First-principles data

At the transition-state theory on r2SCAN+rVV10 level, the reaction O-H* + SiHCl3 → O-SiHCl2* + HCl on amorphous SiO2 with 4.1 OH per nm² (1.45 nm² cell, gas at 10 Pa) (remark: not checked against measurements; one patch of a glass that a learned potential made; the reference surface relaxed to a lower form; the slab has a lower form) shows an Arrhenius activation energy for product desorption into the gas phase at 250 °C of 0.37 eV, a log10 of the attempt frequency for desorption of the volatile product in s⁻¹ at 250 °C of 15.4 and a lg(k_des/s⁻¹) for gaseous product desorption, T = 250 °C of 11.9.